Simulation summary

LAK on r2SCAN geometries predicts that a Zn atom (bonded to 5 O; 3.54 Å from the defect) at interstitial H (charge -1; as H on metal; nearest metals Zn at 1.6 Å, Zn at 1.7 Å, Ga at 2.7 Å, Zn at 3.1 Å and In at 3.1 Å) in low-density amorphous InGaZnO4 (5.24 g/cm³) (remark: such values missed their lab check; a learned potential made the glass; usually not the lowest form at this charge) has a ⁶⁷Zn NMR quadrupolar coupling parameter C_Q of -21.7 MHz.